According to HSE06 on r2SCAN geometries, an O atom (bonded to 2 In and 1 Ga; 2.92 Å from the defect) at an O vacancy holding one H (charge -1; as H on metal; the missing O was bonded to 3 In and 1 Ga; nearest metals Ga at 1.3 Å, In at 1.7 Å, In at 2.6 Å, In at 2.6 Å and In at 3.7 Å) in amorphous In-Ga oxide (In:Ga = 3:1) (remark: such values missed their lab check; a learned potential made the glass; metals trap two of the electrons, and in HSE06 such forms are almost never as stable as charge +1) has a C_Q (e²qQ/h) of ¹⁷O of 4.48 MHz.
According to rev-vdW-DF2, the dissociation of adsorbed CH3CH into adsorbed CH3 and CH on the Si-terminated C54 TiSi2(111) surface (remark: not checked against measurements) has a reaction energy relative to isolated adsorbed species, without coadsorbate interactions of -0.10 eV.
According to r2SCAN + T-matrix and Boltzmann transport, a Be-for-Ga substitution (Be_Ga) in gallium(III) arsenide (N_defect = 1e20 cm^-3, charge state -1, free-carrier scattering omitted) (remark: this method missed its lab check on dopants that give free carriers; the defect's scattering is probably a little low) has a κL reduction at 300 K of 22 % and a defect-induced thermal resistivity at 300 K of 6.8 m K/kW.
At the ωB97M-V//ωB97X-D3(BJ) level, the gas-phase dissociation BH(NMe3) → B(NMe3) + H (remark: not checked against measurements; a ground state's spin is unsure) shows a bond dissociation energy at 0 K of 3.69 eV.
According to r2SCAN, B at the Σ5 (210)[001] symmetric tilt grain boundary in bcc Mo (most stable interstitial site, one solute atom per 0.89 nm²) (remark: this method missed its lab check) has an E_seg relative to an interstitial site in bulk Mo (negative if bound) of -3.18 eV.
According to LDA, an antiparallel bilayer of PtSe2 on HfS2 midway between AbC AcB and AbC BaC stacking (sites lettered from the bottom, anions in capitals, strained to a common lattice) (remark: not checked against measurements) has a stacking energy with respect to AbC AcB of 23.64 meV per unit cell, an interlayer distance between facing atomic planes of 3.016 Å and a ΔV (top vacuum − bottom vacuum) of -9.6 mV.
At the ωB97M-V//ωB97X-D3(BJ) level, the gas-phase dissociative electron attachment e⁻ + SiEtCl3 → SiCl3 + C2H5⁻ (remark: not checked against measurements) shows a thermochemical threshold at 0 K of 4.17 eV.
According to harmonic transition-state theory on rev-vdW-DF2, the elementary step CHC* + * → CH* + C* on Ni(111) (remark: this method missed its lab check on barriers) has a log10 of the rate constant of the forward reaction in s⁻¹ at 200 °C of -0.6, a log10 of the rate constant of the forward reaction in s⁻¹ at 300 °C of 1.7, a log10 of the rate constant of the forward reaction in s⁻¹ at 400 °C of 3.4 and a log10 of the reverse rate constant in s⁻¹ at 300 °C, per site at unit coverages of 5.6.
According to RPBE//rev-vdW-DF2, Al(CH3CH(CH2)CH3)2Cp adsorbed on Al-terminated RuAl(100) (remark: the same calculation in rev-vdW-DF2 missed its lab check) has a formation energy E_f with respect to Al(CH3CH(CH2)CH3)2Cp(g) of 0.12 eV and a formation energy relative to Al(s), CH4(g) and H2(g) of 12.97 eV.
According to r2SCAN, an O atom (bonded to 3 In and 1 Zn; to 3 In without the defect; 3.51 Å from the defect) at interstitial H (charge +1; as a hydroxyl; nearest metals Zn at 2.6 Å, In at 2.7 Å, In at 2.8 Å, Ga at 3.2 Å and Ga at 3.2 Å) in underdense amorphous InGaZnO4 of density 5.53 g/cm³ (remark: such values missed their lab check; a learned potential made the glass; includes a lasting rearrangement of the glass) has a C_Q (e²qQ/h) of ¹⁷O of 2.01 MHz and an electric field gradient asymmetry parameter of 0.49.
At the HISS level, V_O near the a-SiO2/a-InGaZnO4 interface, model 2 (2.3 Å into the amorphous InGaZnO4 from interface 1, total charge +2, reaction: H in the O vacancy + H on a nearby anion → the vacancy + H2) (remark: one path at one site in one model; an end point may not be fully relaxed; may include a change elsewhere in the stack; the path dips below its start; the reactants have a lower arrangement; not checked against measurements) shows a reaction energy (negative = exothermic) of 1.40 eV.
At the ωB97X-D3(BJ) level, the reactant complex (RC) of the protolysis MoO2I2(g) + CH3OH(g) → MoO2(CH3O)I(g) + HI(g) (multiplicity = 1) shows a r_H–I (bond formed during the reaction) of 2.75 Å and a H-I Mayer bond order (bond formed by the reaction) of 0.03.